cristobalite-like GeSe2 (I-42d, #122), Ba-on-Ge substitution
functional: r²SCAN+rVV10
remark: this charge state isn't settled
dNN(Ba–Se) at q = +2: 3.20 angstrom
displacement of Ba from the lattice site in charge state +2: 2.18 angstrom
dNN(Ba–Se) at q = +1: 3.08 angstrom
displacement of Ba from the lattice site in charge state +1: 2.76 angstrom
dNN(Ba–Se) at q = 0: 3.00 angstrom
displacement of Ba from the lattice site in charge state 0: 3.10 angstrom

2H-MoSe2 (P63/mmc), Ba on Mo's site
functional: HSE06
remark: this charge state isn't settled
dNN(Ba–Se) at q = -3: 2.88 angstrom
displacement of Ba from the lattice site in charge state -3: 0.04 angstrom